First-principles data

| Compound | Case | Theory | Remark | ¹⁷O QCC (C_Q) [MHz] |
|---|---|---|---|---|
| amorphous InGaZnO4 quenched at 270 K/ps | O atom (bonded to 2 In and 1 Zn at 1.94 to 2.07 Å), sample 5, generated by quenching, no defect introduced | HSE06 on r2SCAN geometries | such values missed their lab check; a learned potential made the glass | 3.95 |